gas-phase dissociation Se(NMe2)⁻ → Se + NMe2⁻ by ωB97M-V//ωB97X-D3(BJ) (remark: not checked against measurements) => reaction energy for dissociation at 0 K 3.39 eV